Simulation summary

DFT (PBE) predicts that LiMg₂Si (Fm-3m) has a volume of 18.1 Å³/atom.

DFT (r2SCAN) predicts that LiIrTe₂ (P-3m1) has an energy of formation of -0.60 eV/atom.

DFT (r2SCAN) gives BaY₂PtO₅ (P4/mbm) a calculated band gap of 3.11 eV.

DFT (r2SCAN) predicts that BaPt3 (R-3m) has a density of 12.18 g/cm³, an energy above competing phases of 0 meV/atom, a cohesive energy of 5.48 eV/atom and a states at Fermi level of 0.53 per eV per atom.

r2SCAN+rVV10 predicts that NiTiNbSe₆ (P3m1) has a calculated band gap of 0.00 eV.

NEVPT2 predicts that NaMgVO₄ (Pnma) has an energy of Ni²⁺'s ³T2 band of 0.81 eV, an energy of Ni²⁺'s ³T1(F) band of 1.45 eV and an energy of Ni²⁺'s ³T1(P) band of 3.11 eV.

hybrid DFT (HSE06) gives Ba₃Ag₄S₅ (R-3m) a calculated band gap of 2.26 eV.

r2SCAN+rVV10 predicts that L12 YIn₃ has a net moment of 0.00 μB/atom.

DFT (r2SCAN) predicts that Li₂CdPb(111) (F-43m) has a surface energy of 0.48 J/m2.

DFT (r2SCAN) gives PaPtZn₂ (Fm-3m) a density of 13.02 g/cm³, an energy above competing phases of 251 meV/atom, a cohesive energy of 4.12 eV/atom and a states at Fermi level of 0.21 per eV per atom.

DFT (r2SCAN) gives GaN: GaN with 1 C, 1 Ga and 1 O added, and 2 N removed, in charge state +1, structure a891b7 an energy from the start of -0.98 eV.

HSE06, with the vacuum from r2SCAN+rVV10 gives TlBiCl₆(0001) (P312) an ionisation energy by HSE06 of 8.12 eV and an electron affinity by HSE06 of 5.51 eV.

DFT (PBE) predicts that CuZn₃Te₄ (Pmn2₁) has a net moment of 0.00 μB/atom.

r2SCAN+rVV10 predicts that KSi₃P₃(010) (Pmn2₁) has an ionization energy of 3.90 eV.

DFT (r2SCAN) gives Ba₂ScAlSiO₇ (P2₁/m) a calculated band gap of 4.75 eV.

r2SCAN+U predicts that PbV2O7 (R-3) has a volume of 17.6 Å³/atom.